First-principles data

germanium, substitutional calcium, -2 charge state, Ca relaxes to an interstitial-like position next to the vacated site | r2SCAN | on-site force constant of Ca along the softest direction: 3.6 eV/Å² | intermediate principal value of the onsite force-constant tensor Φii of the calcium atom: 3.6 eV/Å² | largest eigenvalue of the on-site force-constant matrix of Ca: 9.2 eV/Å²